DFT results

DFT-HSE06 predicts that PdAl3 (Pnma) has an average DOS within approximately ±0.4 eV of the Fermi level of 0.215 states/eV per atom. BEEF-vdW gives hexagonal V₄C₂PS (P6̄m2) an average DOS within approximately ±0.4 eV of the Fermi level of 0.644 states/eV per atom. DFT-PBEsol predicts that monoclinic YLuHf₄C₃N₃ (P2/m) has an average DOS within approximately ±0.4 eV of the Fermi level of 0.163 states/eV per atom and an energy of mixing ΔE_mix (reference states: Y₂Hf₄C₃N₃ and Lu₂Hf₄C₃N₃, both in space group P2/m) of 11.06 meV per atom. DFT-HSE06 gives CoNiCu2 (P3m1) (remark: doubtful: the cells may be in different spin or electronic states, so their differences needn't come from the stated change) an average DOS within approximately ±0.4 eV of the Fermi level of 0.398 states/eV per atom, a spin polarization P close to the Fermi level of -42.36 % and a maximum site-projected spin moment of 2.131 μB.